Simulation summary

Formula & Space group & Case & Functional & Remark & Surface energy per unit area [J m-2] \\
\hline
(100)-oriented ordered W$_{0.6}$Mo$_{0.4}$ surface & C2/m, #12 & 13.0 Å film & EAM (force field) & - & 3.01 \\
(111)-oriented fluorite-type CoSi$_2$ surface & - & 15.5 Å film & r2SCAN meta-GGA & - & 1.69 \\
CuPt-ordered GaInAs2 & R3m & (11-20) surface, 4.2 Å film & r²SCAN+D3(BJ) & doubtful: it includes the strain energy of another functional's geometry & 0.60 \\
(100)-oriented ordered Hf$_{0.5}$Zr$_{0.5}$As$_2$ surface & Pmn2$_1$, #31 & 7.3 Å film & vdW-DF-C09 & doubtful: it includes the strain energy of another functional's geometry & 1.55 \\